DFT results

## Pr3Fe5O12 garnet
r2SCAN+U results
total magnetization excluding 4f moments: 5 μB per formula unit
non-4f contribution to the magnetisation: 0.23 T